Calculated properties

compound	symmetry	system	method	remark	γ_surf [J/m2]
Ba2Rh	P-3m1	(11-20) surface, 11.1 Å film	LDA	-	0.59
(1 0 0)-oriented Au₂Cu₂SnSb surface	I4mm	6.2 Å thin film	HSE06	doubtful: it includes the strain energy of another functional's geometry	0.77
(1 0 1)-oriented Hf₄FeSi surface	P4/mcc	6.1 Å thin film	GGA-PBEsol	-	2.17
CsSrBr3	R3c	(11-20) surface, 16.7 Å film	HSE06	doubtful: it includes the strain energy of another functional's geometry	0.19
RhGe	Pnma	(001) surface, 9.7 Å film	r²SCAN	-	1.68
(10-10)-oriented YbNiAl surface	P-62m	5.7 Å thin film	r2SCAN+rVV10	doubtful: it includes the strain energy of another functional's geometry	1.55
(0 1 0)-oriented CoAsS surface	Pmn2₁	9.1 Å thin film	r²SCAN	-	1.88
LaNbPO	P4/nmm	(100) surface, 12.0 Å film	r²SCAN	-	1.45
Ca4Se3	R-3m	(10-11) surface, 10.6 Å film	HSE06	doubtful: it includes the strain energy of another functional's geometry	0.92
Ga5NAs4	Imm2	(100) surface, 7.7 Å film	LDA	doubtful: it includes the strain energy of another functional's geometry	0.77
Cd2Zn2S3Se	R3m	(11-20) surface, 6.0 Å film	SevenNet-0 (machine-learned potential)	-	0.36
Sr2TcO4	I4/mmm	(001) surface, 6.4 Å film	LDA	doubtful: it includes the strain energy of another functional's geometry	0.95
BaAuGa	P213	(001) surface, 13.8 Å film	HSE06	doubtful: it includes the strain energy of another functional's geometry	0.72
(1 1 0)-oriented Mn₂FeGe surface	F-43m	8.0 Å thin film	HSE06	doubtful: it includes the strain energy of another functional's geometry	0.81
(1 1 0)-oriented ScPt₂Zn surface	P4/mmm	9.3 Å thin film	HSEsol	doubtful: it includes the strain energy of another functional's geometry	1.37
CsReCl6	R-3	(11-20) surface, 14.0 Å film	PET-OMat-S (machine-learned potential)	-	0.03
(11-20)-oriented InGaZnO₄ surface	R3m	6.6 Å thin film	r²SCAN	-	1.22
(1 0 0)-oriented ScTiN surface	Pnma	10.6 Å thin film	HSE03	doubtful: it includes the strain energy of another functional's geometry	1.75
(0 1 0)-oriented Na₃SbCo₂O₆ surface	C2/m	9.1 Å thin film	r2SCAN+rVV10	doubtful: it includes the strain energy of another functional's geometry	0.81
CoIn6Bi2	P-62m	(10-10) surface, 13.8 Å film	HSE06	doubtful: it includes the strain energy of another functional's geometry	0.33
(0 1 0)-oriented Sr₂Cu₂HfSe₅ surface	C2/m	4.0 Å thin film	HSE06	doubtful: it includes the strain energy of another functional's geometry	0.36
scrutinyite (PbO₂)	-	(0 1 0) slab, 5.9 Å thin film	GAM	doubtful: it includes the strain energy of another functional's geometry	0.76
(0 1 0)-oriented GaAlS₃ surface	Pnma	3.6 Å thin film	vdW-DF2	doubtful: it includes the strain energy of another functional's geometry	0.21
(1 0 0)-oriented AuSnAs surface	C2	16.7 Å thin film	LAK	doubtful: it includes the strain energy of another functional's geometry	0.54